First-principles data

[LAK on r²SCAN geometries] amorphous indium zinc oxide with an atomic In:Zn ratio of 1:2, O atom (bonded to 2 In and 2 Zn at 1.92 to 2.25 Å), defect-free, quenched sample 6 (remark: such values missed their lab check; a learned potential made the glass; the sign means little, as η is near 1): quadrupole coupling C_Q of ¹⁷O = 1.48 MHz
[r2SCAN] amorphous gallium zinc oxide with an atomic Ga:Zn ratio of 5:1, O atom (bonded to 3 Ga; to 2 Ga and 1 Zn without the defect; 2.47 Å from the defect) at interstitial H (charge -1; as a hydroxyl; nearest metals Ga at 2.4 Å, Ga at 2.5 Å, Ga at 2.9 Å, Ga at 3.0 Å and Ga at 3.2 Å) (remark: such values missed their lab check; a learned potential made the glass; metals trap two of the electrons; includes a lasting rearrangement of the glass): quadrupole coupling C_Q of ¹⁷O = 5.80 MHz, field-gradient asymmetry η = 0.49
[r2SCAN] amorphous Ga-Zn oxide (Ga:Zn = 2:1), O atom (bonded to 2 Ga and 2 Zn; 2.81 Å from the defect) at an O vacancy holding one H (charge -1; as H on metal; the missing O was bonded to 2 Ga and 1 Zn; nearest metals Ga at 1.7 Å, Zn at 2.0 Å, Ga at 2.5 Å, Zn at 3.0 Å and Ga at 3.1 Å) (remark: such values missed their lab check; a learned potential made the glass; metals trap two of the electrons): quadrupole coupling C_Q of ¹⁷O = -3.89 MHz, field-gradient asymmetry η = 0.52
[LAK on r²SCAN geometries] amorphous indium gallium oxide with an atomic In:Ga ratio of 2:1, O atom (bonded to 3 In and 1 Ga; 2.56 Å from the defect) at an O vacancy holding one H (charge +1; as H on metal; the missing O was bonded to 4 In; nearest metals In at 2.2 Å, In at 2.2 Å, In at 2.5 Å, In at 2.6 Å and Ga at 3.6 Å) (remark: such values missed their lab check; a learned potential made the glass; the sign means little, as η is near 1): quadrupole coupling C_Q of ¹⁷O = -1.76 MHz